Simulation summary

Calculations on As/CN/NC-functionalized 3C-SiC(111) (C face, 1/3 coverage each, ε = +1.5%) with DFT-PBEsol (remark: counted from the hydrogen-terminated face) yield an additional surface stress of -6.37 N/m.

Calculations on fluorine on the Si(111) surface strained by +0.6% with DFT-PBEsol (remark: counted from the hydrogen-terminated face) yield an additional surface stress of -0.367 N/m.